First-principles data

rhombohedral Ag2PbSnCl6 in R3, No. 146 was studied in HSE06, where its calculated minimum vertical gap between the valence and conduction bands equals 4.27 eV, its bandgap calculated with spin–orbit coupling (SOC) equals 3.61 eV and its calculated smallest same-k valence-to-conduction gap with SOC equals 3.65 eV.